[r²SCAN+rVV10 with HSE06 band edges] GaInAg2Se4 (I-4, no. 82), v_In defect (remark: further charges may be stable): E(3-/2-) - E_VBM = 1.13 eV, E_CBM - E(3-/2-) = 0.05 eV
[r²SCAN with HSE06 band edges] Bi3SbO7 (P-1, no. 2), W_Sb defect, on the 1a site, fractional coordinates 0, 0, 0: unpaired electron count at charge +1 = 0.00, unpaired electron count at charge 0 = 1, unpaired electron count at charge -1 = 0.00
[r²SCAN with HSE06 band edges] GeIrSe (P21), interstitial H (remark: further charges may be stable): unpaired electron count at charge +1 = 0.00, unpaired electron count at charge 0 = 1
[r²SCAN+rVV10 with HSE06 band edges] Bi2WO10Te2 (C2/c, no. 15), Er_Bi defect, at the defect's most favorable μ limit: formation energy with the Fermi level at midgap = 0.33 eV
[r²SCAN+rVV10] GaAgTeS (I2_12_12_1, no. 24), (011) facet, Ag-terminated, with Te beneath, from the bulk band edges: conduction band minimum below the vacuum level = 4.27 eV
[r²SCAN] Mg2K2Si2O7 (P-31m, no. 162), (10-10) facet, KMg-terminated, with 2 O beneath, from the bulk band edges: IP = 4.51 eV
[HSE] SrZr4As6O24 (R-3, no. 148), Nb_Zr defect, 6c (0, 0, 0.36): E(-/+) - E_VBM = 4.05 eV, E_CBM - E(-/+) = 2.35 eV, E(3-/-) - E_VBM = 4.91 eV, E_CBM - E(3-/-) = 1.50 eV
[r²SCAN+rVV10] Hg3GeO4 (P1, no. 1): E_hull = 55 meV per atom, E_coh = 3.09 eV per atom, crystal density = 9.02 g/cm3, formation energy with SOC = -0.882 eV per atom